Computed values

crystal & symmetry & functional & volume per atom [Å^3/atom] \\
\hline
Ba3N & P63/mcm, no. 193 & DFT-LDA & 40.3 \\